DFT results

Formula	System	Method	Remark	Result
TiN(001)/a-HfO2/TiN(001) MIM structure with 5.2 added oxygen atoms per nm²	O vacancy (2.1 Å into the amorphous HfO2 from the electrode's outer plane; nearest its centre are O at 2.3 Å, Ti at 2.4 Å and O at 2.5 Å) in a stack	PBEsol on r²SCAN geometries	atoms' shifts narrowly missed their lab check; one small model of the interface; the stack has a lower, rebuilt form	initial-state shift in the 1s binding energy of one oxygen atom caused by the defect centered 3.4 Å away 0.08 eV; initial-state shift in the 1s binding energy of one nitrogen atom caused by the defect centered 3.4 Å away 0.19 eV; initial-state shift in the 4f binding energy of one hafnium atom caused by the defect centered 3.4 Å away 0.15 eV; initial-state shift in the 4f binding energy of one hafnium atom caused by the defect centered 3.5 Å away 0.07 eV
SiO2 on Si(001) (model 3)	regular Si-Si bond with added F (charge 0; spin moment 1 μB; 0.5 Å into the Si from the interface; nearest its centre are Si at 0.6 Å, O at 1.2 Å and O at 1.9 Å) in a stack	PBEsol on HSE06 geometries	atoms' shifts narrowly missed their lab check; one small model of the interface; the passivant doesn't stay bonded at the defect; the named bond stays whole, and another breaks	initial-state shift in the 1s binding energy of one oxygen atom caused by the defect centered 6.2 Å away 0.21 eV